Hf2TaSe6 in C2/m was studied in r2SCAN+rVV10, where its unscreened Drude plasma energy equals 2.72 eV, its smallest eigenvalue of the unscreened plasma frequency tensor equals 0.99 eV, its lowest plasmon energy ħω_pl equals 0.95 eV, its optical transparency window width ΔE above the plasmon equals 0.12 eV, its fraction of incident sunlight absorbed by an opaque specimen equals 64 % and its luminous transmittance of a 10 nm thick film equals 40 %. Within r2SCAN meta-GGA, Sr3Ni2Ga9 in Immm is found to have an unscreened Drude plasma energy of 3.63 eV, a smallest eigenvalue of the unscreened plasma frequency tensor of 2.65 eV, a lowest plasmon energy ħω_pl of 13.04 eV, a localized surface plasmon resonance quality factor −ε1/ε2 at 633 nm of 0.03, a fraction of incident sunlight absorbed by an opaque specimen of 40 % and a luminous transmittance of a 10 nm thick film of 22 %. Within r2SCAN meta-GGA, SrZn3Sn3 in R-3m is found to have an unscreened Drude plasma energy of 4.13 eV, a smallest eigenvalue of the unscreened plasma frequency tensor of 2.18 eV, a lowest plasmon energy ħω_pl of 12.25 eV, a localized surface plasmon resonance quality factor −ε1/ε2 at 633 nm of 0.13, a fraction of incident sunlight absorbed by an opaque specimen of 34 % and a luminous transmittance of a 10 nm thick film of 20 %. LaAu6Al in P4/mmm was studied in r2SCAN meta-GGA, where its unscreened Drude plasma energy equals 5.26 eV, its smallest eigenvalue of the unscreened plasma frequency tensor equals 3.34 eV, its lowest plasmon energy ħω_pl equals 9.40 eV, its localized surface plasmon resonance quality factor −ε1/ε2 at 633 nm equals 0.78, its fraction of incident sunlight absorbed by an opaque specimen equals 30 % and its luminous transmittance of a 10 nm thick film equals 34 %. Ru4Al3Si in P4/mmm was studied in r2SCAN meta-GGA, where its unscreened Drude plasma energy equals 6.95 eV, its smallest eigenvalue of the unscreened plasma frequency tensor equals 5.97 eV, its lowest plasmon energy ħω_pl equals 1.99 eV, its optical transparency window width ΔE above the plasmon equals 0.00 eV, its localized surface plasmon resonance quality factor −ε1/ε2 at 633 nm equals 0.12 and its fraction of incident sunlight absorbed by an opaque specimen equals 37 %. CaPtZnGa2 in Imm2 was studied in r2SCAN meta-GGA, where its unscreened Drude plasma energy equals 6.05 eV, its smallest eigenvalue of the unscreened plasma frequency tensor equals 5.75 eV, its lowest plasmon energy ħω_pl equals 12.96 eV, its localized surface plasmon resonance quality factor −ε1/ε2 at 633 nm equals 0.59, its fraction of incident sunlight absorbed by an opaque specimen equals 31 % and its luminous transmittance of a 10 nm thick film equals 25 %. Within r2SCAN meta-GGA, TiNbAu4 in P4/mmm is found to have an unscreened Drude plasma energy of 6.29 eV, a smallest eigenvalue of the unscreened plasma frequency tensor of 5.05 eV, a lowest plasmon energy ħω_pl of 12.05 eV, a localized surface plasmon resonance quality factor −ε1/ε2 at 633 nm of 0.20, a fraction of incident sunlight absorbed by an opaque specimen of 35 % and a luminous transmittance of a 10 nm thick film of 30 %. Within r2SCAN meta-GGA, Ca2Mn2N3 in C2/m is found to have an unscreened Drude plasma energy of 1.87 eV, a smallest eigenvalue of the unscreened plasma frequency tensor of 0.30 eV, a lowest plasmon energy ħω_pl of 1.68 eV, an interband transition threshold of 0.60 eV, an optical transparency window width ΔE above the plasmon of 0.00 eV and a fraction of incident sunlight absorbed by an opaque specimen of 60 %.